Computed values

Task: estimate the HSE06 result for the Ta_Zr–Si_Zr complex in monoclinic ZrO2 (charge 0, spin 1/2, about C1 symmetry, nucleus: O with 3 Zr at 2.07 to 2.17 Å, 2.8 Å from the atom with the most spin) (remark: this charge is never the stable one).
Answer: isotropic ¹⁷O hyperfine constant A_iso -26.9 MHz, A_dip(¹⁷O) (A∥ = A_iso + 2A_dip) -2.70 MHz, ¹⁷O nuclear quadrupole coupling e²Qq/h -0.85 MHz, nuclear quadrupole coupling asymmetry η 0.06, integrated spin magnetization in the atom's Voronoi volume 0.034 electrons and local s-channel spin population (PAW-sphere projection) 0.003 electrons

Q: What does r2SCAN on HSE06 geometries give for Ag on Hf's site in HfZrO4 (Pc) (polar orthorhombic phase, Hf and Zr in alternate (001) planes, charge -2, spin 1/2, about C1 symmetry, nucleus: O with 1 Hf at 2.06 Å, 1 Zr at 2.06 Å and 1 Ag at 2.10 Å, 2.1 Å from the atom with the most spin) (remark: in a test radical the isotropic part was over 25% off the all-electron value)?
A: The isotropic ¹⁷O hyperfine constant A_iso is -61.7 MHz and the A_dip(¹⁷O) (A∥ = A_iso + 2A_dip) is -22.1 MHz.

Task: estimate the PBEsol on HSE06 geometries result for the Va_O–Li_Zn complex in zincite (ZnO) (charge 0, spin 1/2, about Cs symmetry, nucleus: O with 4 Zn at 1.93 to 1.99 Å, 4.56 Å from the atom with the most spin) (remark: this charge is never the stable one).
Answer: isotropic ¹⁷O hyperfine constant A_iso -13.3 MHz, A_dip(¹⁷O) (A∥ = A_iso + 2A_dip) -2.36 MHz, ¹⁷O nuclear quadrupole coupling e²Qq/h -1.00 MHz and integrated spin magnetization in the atom's Voronoi volume 0.017 electrons

Q: What does DD-PBE0 on HSE06 geometries give for Rh_Al in α-Al2O3 (No. 167) (charge +2, spin 1, about C1 symmetry, nucleus: O with 3 Al at 1.88 to 2.03 Å and 1 Rh at 1.94 Å, 1.94 Å from the atom with the most spin)?
A: The isotropic ¹⁷O hyperfine constant A_iso is -4.37 MHz, the A_dip(¹⁷O) (A∥ = A_iso + 2A_dip) is -7.10 MHz and the integrated spin magnetization in the atom's Voronoi volume is 0.065 electrons.

Q: What does DD-PBE0 on HSE06 geometries give for the W_Hf–C_O complex in m-HfO2 (charge -1, spin 1/2, on the O site with 4 Hf at a mean 2.20 Å, about C1 symmetry, nucleus: O with 1 W at 2.14 Å and 3 Hf at 2.15 to 2.29 Å, 2.14 Å from the atom with the most spin)?
A: The isotropic ¹⁷O hyperfine constant A_iso is -4.74 MHz, the A_dip(¹⁷O) (A∥ = A_iso + 2A_dip) is -3.57 MHz, the ¹⁷O nuclear quadrupole coupling e²Qq/h is -1.56 MHz and the integrated spin magnetization in the atom's Voronoi volume is 0.029 electrons.

Task: estimate the r2SCAN on HSE06 geometries result for the N_O–N_O complex in cassiterite (SnO2) (charge -1, spin 1/2, about Cs symmetry, nucleus: O with 3 Sn at 2.06 to 2.07 Å, 2.95 Å from the atom with the most spin, mean of 2 alike) (remark: in a test radical the isotropic part was over 25% off the all-electron value).
Answer: isotropic ¹⁷O hyperfine constant A_iso -2.81 MHz and A_dip(¹⁷O) (A∥ = A_iso + 2A_dip) -2.65 MHz

Task: estimate the DD-PBE0 on HSE06 geometries result for the Sn_Si–As_Si complex in quartz (SiO2) (No. 154) (charge 0, spin 1/2, about C1 symmetry, nucleus: O with 1 Si at 1.63 Å and 1 As at 1.75 Å, 1.75 Å from the atom with the most spin) (remark: this charge is never the stable one).
Answer: isotropic ¹⁷O hyperfine constant A_iso -37.1 MHz, A_dip(¹⁷O) (A∥ = A_iso + 2A_dip) -9.48 MHz, ¹⁷O nuclear quadrupole coupling e²Qq/h -7.65 MHz and integrated spin magnetization in the atom's Voronoi volume 0.050 electrons

Task: estimate the DD-PBE0 on HSE06 geometries result for B on Mg's site next to Li on Mg's site in MgO (Fm-3m) (charge -1, spin 1/2, about Cs symmetry, nucleus: O with 1 B at 1.51 Å, 4 Mg at 2.07 to 2.33 Å and 1 Li at 2.13 Å, 1.51 Å from the atom with the most spin, mean of 2 alike).
Answer: isotropic ¹⁷O hyperfine constant A_iso -59.5 MHz, A_dip(¹⁷O) (A∥ = A_iso + 2A_dip) -7.36 MHz, ¹⁷O nuclear quadrupole coupling e²Qq/h -4.59 MHz and integrated spin magnetization in the atom's Voronoi volume 0.048 electrons